ωB97X-D3(BJ) gives gaseous Mo(CO)4(PMe3)⁺ (doublet, cation of: tetracarbonyl(trimethylphosphine)molybdenum) a highest Hirshfeld spin population among the CO ligands of 0.12 and a sum of Hirshfeld atomic spin populations over the PMe3 ligand of 0.05.

ωB97X-D3(BJ) predicts that gaseous Ni(CO)3(CNMe)⁻ (doublet, anion of: tricarbonyl(methyl isocyanide)nickel) (remark: the ion is at best metastable) has a highest Hirshfeld spin population among the CO ligands of 0.08 and a Hirshfeld spin population on the methyl isocyanide ligand of 0.71.

ωB97X-D3(BJ) predicts that gaseous Co(CO)3(NO)⁺ (doublet, cation of: tricarbonyl(nitrosyl)cobalt) has a highest Hirshfeld spin population among the CO ligands of 0.03 and a Hirshfeld spin population on the nitrosyl ligand of -0.76.

ωB97X-D3(BJ) predicts that gaseous W(CO)4(PH3)⁻ (doublet, anion of: tetracarbonyl(phosphine)tungsten) has a highest Hirshfeld spin population among the CO ligands of 0.25 and a PH3 ligand spin population (Hirshfeld) of 0.09.

ωB97X-D3(BJ) predicts that gaseous Fe(CO)4(NH3)⁺ (doublet, cation of: amminetetracarbonyliron) has a highest Hirshfeld spin population among the CO ligands of 0.02 and a Hirshfeld ρ_spin(NH3) of 0.01.

ωB97X-D3(BJ) predicts that gaseous Ru(CO)4(NCMe)⁺ (doublet, cation of: (acetonitrile)tetracarbonylruthenium) has a highest Hirshfeld spin population among the CO ligands of 0.08 and a Hirshfeld spin population on the acetonitrile ligand of 0.04.

ωB97X-D3(BJ) predicts that gaseous Fe(CO)3(PH3)⁻ (doublet, anion of: tricarbonyl(phosphine)iron) has a highest Hirshfeld spin population among the CO ligands of 0.05 and a PH3 ligand spin population (Hirshfeld) of 0.06.

ωB97X-D3(BJ) gives gaseous Pt(CO)2(NCMe)⁺ (doublet, cation of: (acetonitrile)dicarbonylplatinum) a highest Hirshfeld spin population among the CO ligands of 0.12 and a Hirshfeld spin population on the acetonitrile ligand of 0.06.

ωB97X-D3(BJ) gives gaseous Fe(CO)3(CNMe)⁺ (doublet, cation of: tricarbonyl(methyl isocyanide)iron) (remark: a ground state's spin is unsure) a highest Hirshfeld spin population among the CO ligands of -0.02 and a Hirshfeld spin population on the methyl isocyanide ligand of -0.01.

ωB97X-D3(BJ) predicts that gaseous Mo(CO)5(OH2)⁺ (doublet, cation of: aquapentacarbonylmolybdenum) has a highest Hirshfeld spin population among the CO ligands of 0.12 and a Hirshfeld spin population on the aqua ligand of 0.04.

ωB97X-D3(BJ) gives gaseous W(CO)5(PH3)⁻ (doublet, anion of: pentacarbonyl(phosphine)tungsten) (remark: the ion is at best metastable) a highest Hirshfeld spin population among the CO ligands of 0.21 and a PH3 ligand spin population (Hirshfeld) of 0.20.

ωB97X-D3(BJ) gives gaseous Mo(CO)4(SMe2)⁻ (doublet, anion of: tetracarbonyl(dimethyl sulfide)molybdenum) a highest Hirshfeld spin population among the CO ligands of 0.27 and a Hirshfeld spin population on the dimethyl sulfide ligand of 0.07.